Calculated properties

Formula & Space group & Method & Lowest optical phonon at the zone centre (negative if imaginary) [cm⁻¹] \\
\hline
Y$_2$GeSi$_2$ & Immm, #71 & PET-MAD-S 1.6 (machine-learned potential) & 17.01 \\